Calculated properties

Calculations on Ge4SSe2Te (Cm) with rev-vdW-DF2 yield a conduction-band effective mass of 0.24 m₀.